First-principles data

DFT-PBEsol run on ZrPd₂Cu in Pmmn finished: formation energy = -0.6 eV/atom
DFT-PBEsol run on ordered Ga₀.₇₅Al₀.₂₅P₀.₂₅As₀.₇₅ in P3m1, (11-20) surface, 4.0 Å thin film finished: γ_surf = 0.6 J m-2
DFT (r2SCAN) run on HfFeGe in P4/nmm, neutral hafnium interstitial, supercell of 24 atoms finished: largest atomic shift in the host crystal = 0.310 angstrom
SOGGA run on BaCa2LaAg4 in R-3m, Sr substituting for Ba, 1 in 4 (remark: doubtful: it includes the strain energy of another functional's geometry) finished: ΔE_sub = -0.1 eV
DFT-PBEsol run on Rh₂InSn in I4/mmm, (100) surface, 6.5 Å thin film finished: γ_surf = 1.1 J m-2
vdW-DF-C09 run on PtAgCu5Al in R3m, (11-20) surface, 10.4 Å film finished: DOS near EF (about ±0.2 eV) = 0.340 states/eV per atom
DFT (r2SCAN) run on In₃Al₂N₂P₃ in R3m, (11-20) surface, 7.6 Å thin film finished: γ_surf = 0.8 J m-2
r2SCAN+rVV10 run on 2H-tungsten(IV) sulfide, magnesium substitutional on tungsten, 1 in every 8 substituted finished: ΔE_sub = 3.4 eV
SG4 run on TiCu₃Al₂ in P6₃/mmc, (10-10) surface, 10.6 Å thin film finished: work function φ = 4.3 eV
hybrid DFT (HSE06) run on Ta2TiNb3W8Cr2 in Pm (remark: doubtful: it includes the strain energy of another functional's geometry) finished: formation energy referenced to the R-3m phases of TaNb₂W₄Cr and TaTi₂W₄Cr = -0.332 meV atom⁻¹
DFT-PBEsol run on Ti₃Ru in Cmcm, nickel substitutional on ruthenium, 1 in every 8 substituted finished: ΔE_sub = 0.7 eV
DFT (r2SCAN) run on ordered Zr₀.₇₅Ti₀.₂₅N in I4/mmm, neutral nitrogen monovacancy (next to 1 Ti and 5 Zr), pure-element reservoirs, 32-atom supercell finished: formation enthalpy = 3.5 eV